Simulation summary

Calculations on Ir substituting for Be in orthorhombic BeSiN2 (space group Pna21) (1 in 8) with MS1 yield a cell spin magnetic moment of 3 Bohr magnetons and a largest single-site spin moment (m_max) of 1.712 Bohr magnetons.